tetragonal Ni1 Pd6 Pt1 [P4/mmm] was studied in DFT-r2SCAN, where its shortest Ni–Pd distance equals 2.69 angstrom, its shortest Pd–Pd bond length equals 2.69 angstrom and its shortest Pd–Pt distance equals 2.74 angstrom.

Within DFT-r2SCAN, NaMgIn(SO4)3 [R3c] is found to have a volume of 13.5 Å3/atom.

Within DFT-r2SCAN, Ni3Cu [Pmmn] is found to have a G of 80.7 GPa, an elastic modulus (E) of 214 GPa, a Poisson ratio (ν) of 0.33, a mass density of 9.27 g/cm³, a bulk modulus B of 205 GPa and a Ranganathan–Ostoja-Starzewski anisotropy index of 0.43.

Within DFT-r2SCAN, monoclinic Au2 Ge4 La3 [C2/m] is found to have a density of states at the Fermi level of 0.49 per eV per atom.

PrBC [P212121] was studied in DFT-r2SCAN, where its N_5d(EF) of Pr in states/(eV·Pr atom) equals 0.49, its N_2p(EF) of B in states/(eV·B atom) equals 0.10 and its N_2p(EF) of C in states/(eV·C atom) equals 0.11.

Co2HfIn [P4/mmm] was studied in DFT-r2SCAN, where its per-atom electron population of the occupied Co(3d) states equals 7.8, its band center ε_3d − EF of occupied Co states equals -1.93 eV, its per-atom electron population of the occupied Hf(5d) states equals 3.2, its band center ε_5d − EF of occupied Hf states equals -2.32 eV, its per-atom electron population of the occupied In(5s) states equals 1.1 and its band center ε_5s − EF of occupied In states equals -6.30 eV.

Within r2SCAN+rVV10, monoclinic Cs2 Pu3 S6 [C2/m] is found to have an occupied S 3p band center relative to the valence band maximum of -2.68 eV.

Within DFT-r2SCAN, tetragonal Sn1 Ta3 [P4/mmm] is found to have an elastic stiffness C11 of 248 GPa, an elastic stiffness C12 of 156 GPa, an elastic stiffness C13 of 171 GPa, an elastic stiffness C33 of 209 GPa, an elastic stiffness C44 of 137 GPa and an elastic stiffness C66 of 12.6 GPa.

LaYRh4Ge4 [P4/mmm] was studied in DFT-r2SCAN, where its interband imaginary permittivity ε″ at 0.5 eV equals 53, its interband imaginary permittivity ε″ at 0.75 eV equals 33, its interband imaginary permittivity ε″ at 1 eV equals 30, its interband imaginary permittivity ε″ at 1.25 eV equals 22, its interband imaginary permittivity ε″ at 1.5 eV equals 18 and its interband imaginary permittivity ε″ at 2 eV equals 16.

Ca8ZnIn2 [C2/m] was studied in DFT-r2SCAN, where its m(Zn) equals 0.14 Bohr magnetons and its m(In) equals 0.03 Bohr magnetons.

Within r2SCAN+U, monoclinic Ge2 Mg1 Mn1 O6 [C2/c] is found to have a magnetic moment per atom of 0.00 Bohr magnetons per atom.

Within DFT-HSE06, triclinic Mn1 O24 P6 Sb2 V3 [P1] is found to have a magnitude of the largest Mn magnetic moment within atomic spheres of 4.12 Bohr magnetons and a magnitude of the largest V magnetic moment within atomic spheres of 1.55 Bohr magnetons.

HfNbFe2 [P4/mmm] was studied in DFT-r2SCAN, where its Vzz(Hf) equals -6.36 ×10²¹ V/m², its ηQ(Hf) equals 0.77, its Hf quadrupolar coupling magnitude equals 518 MHz, its position of the highest-frequency peak in the hafnium NQR spectrum equals 104 MHz, its Vzz(Nb) equals -2.00 ×10²¹ V/m² and its ηQ(Nb) equals 0.57.

Zn4B2O7 [C2] was studied in r2SCAN + spin-orbit coupling, where its valence-band spin-splitting energy equals 0.00 meV and its conduction-electron spin splitting equals 0.00 meV.

tetragonal Ba2 In1 O4 [I4/mmm] was studied in DFT-r2SCAN, where its elastic stiffness C11 equals 170 GPa, its elastic stiffness C12 equals 50.8 GPa, its elastic stiffness C13 equals 62.3 GPa, its elastic stiffness C33 equals 177 GPa, its elastic stiffness C44 equals 31.5 GPa and its elastic stiffness C66 equals 43.9 GPa.

Within DFT-r2SCAN, monoclinic Ca4 Pd4 Sn3 [C2/c] is found to have a mean net atomic charge of Ca from Bader analysis of 1.39 e, a mean net atomic charge of Pd from Bader analysis of -1.09 e and a mean net atomic charge of Sn from Bader analysis of -0.40 e.